Computed values

Ge2Bi2TeSe5 (space group Cm) / evGW0@r2SCAN / computed band gap E_g 1.04 eV